{"compound": "NbNiAl", "space_group": "Amm2", "system": "(211) surface", "method": "r2SCAN", "surface formation energy [J m⁻²]": 2.4}
{"compound": "NaGe3SbTe5", "space_group": "R3m", "system": "(10-17) surface", "method": "r2SCAN+rVV10", "surface formation energy [J m⁻²]": 0.4}
{"compound": "cubic BaSrInNbO₆ (210) surface", "space_group": "F-43m, cubic", "method": "r2SCAN", "surface formation energy [J m⁻²]": 1.3}
{"compound": "monoclinic Ca₂TiWO₆ (10-1) surface", "space_group": "P2₁/c, monoclinic", "method": "r2SCAN+U+rVV10", "surface formation energy [J m⁻²]": 1.5}
{"compound": "hcp Al (20-21) surface", "measured": "Al (Fm-3m): mean surface energy 0.98 J/m² (solid-vapor surface)", "method": "r2SCAN", "surface formation energy [J m⁻²]": 0.9}
{"compound": "Ta2Nb", "space_group": "P-3m1", "system": "(10-10) surface", "method": "r2SCAN", "surface formation energy [J m⁻²]": 2.8}
{"compound": "Cd2Si2As3P", "space_group": "C2", "system": "(101) surface", "method": "r2SCAN+rVV10", "surface formation energy [J m⁻²]": 0.8}
{"compound": "triclinic Sr₂FeN₂ (001) surface", "space_group": "P-1, triclinic", "method": "r2SCAN", "remark": "may be polar", "surface formation energy [J m⁻²]": 0.9}
{"compound": "cubic LiPd₂Be (331) surface", "space_group": "Fm-3m, cubic", "method": "r2SCAN", "surface formation energy [J m⁻²]": 1.6}
{"compound": "BaMg9Ag2", "space_group": "I41/amd", "system": "(001) surface", "method": "r2SCAN", "surface formation energy [J m⁻²]": 0.8}
{"compound": "Hg2GeTe4", "space_group": "I-4", "system": "(001) surface", "method": "r2SCAN", "remark": "may be polar", "surface formation energy [J m⁻²]": 0.4}
{"compound": "LiBa4CaSi8B4O28", "space_group": "Fmm2", "system": "(100) surface", "method": "PBEsol", "surface formation energy [J m⁻²]": 0.9}
{"compound": "triclinic Ga₃Mo(NO₂)₄(NO₃)₁₆ (11-1) surface", "space_group": "P1, triclinic", "method": "r2SCAN+rVV10", "remark": "perhaps lowered by a distortion", "surface formation energy [J m⁻²]": 0.2}
{"compound": "monoclinic RaNb₂O₆ (102) surface", "space_group": "P2₁/c, monoclinic", "method": "r2SCAN", "surface formation energy [J m⁻²]": 0.9}
{"compound": "Sc3TlN", "space_group": "Pm-3m", "system": "(110) surface", "method": "r2SCAN+rVV10", "surface formation energy [J m⁻²]": 2.0}
{"compound": "triclinic Sr₂NiTeO₆ (101) surface", "space_group": "P-1, triclinic", "method": "r2SCAN", "surface formation energy [J m⁻²]": 1.1}